Calculated properties

| Compound | Symmetry | Case | Method | Remark | ⁹¹Zr Fermi contact term A_iso [MHz] |
|---|---|---|---|---|---|
| monoclinic ZrO2 | - | complex of the H interstitial and the H interstitial, charge +1, spin 1/2, about C1 symmetry, nucleus: Zr with 7 O at 2.05 to 2.29 Å, 3.32 Å from the atom with the most spin | DFT-HSE06 | hardly checked against measurements for such a metal; this charge is never the stable one; much of the isotropic part may be the PAW potential's error; the isotropic part is numerically unsure by about 3 MHz; the orbital term is left out, and may be large; the isotropic part lacks core polarization | 8.90 |
| Hf1 O4 Zr1 | Pc | Hf vacancy, polar orthorhombic phase, Hf and Zr in alternate (001) planes, charge -3, spin 1/2, about C1 symmetry, nucleus: Zr with 7 O at 2.00 to 2.31 Å, 2.14 Å from the atom with the most spin | DD-PBE0 on HSE06 geometries | this charge is never the stable one; the isotropic part is numerically unsure by about 3 MHz; the isotropic part lacks core polarization | 11.6 |
| monoclinic HfO2 | P21/c | Zr-on-Hf substitution, charge -1, spin 1/2, about C1 symmetry, nucleus: Zr with 7 O at 2.11 to 2.30 Å, part of the defect and with the most spin | DD-PBE0 on HSE06 geometries | hardly checked against measurements for such a metal; much of the isotropic part may be the PAW potential's error; the isotropic part is numerically unsure by about 3 MHz; the orbital term is left out, and may be large; the isotropic part lacks core polarization | 87.4 |
| zircon (ZrSiO4) | - | Si vacancy, charge -1, spin 1/2, about C1 symmetry, nucleus: Zr with 8 O at 1.95 to 2.37 Å, 4.3 Å from the atom with the most spin | DFT-HSE06 | the state is in doubt; the isotropic part is numerically unsure by about 3 MHz; the isotropic part lacks core polarization | -3.51 |